Pt₃AgAuCu₂ (P1) by EAM (force field) → energy of mixing ΔE_mix (reference states: Pt₃Ag₂Cu₂ and Pt₃Au₂Cu₂, both in space group C2/m) -5.470 meV/atom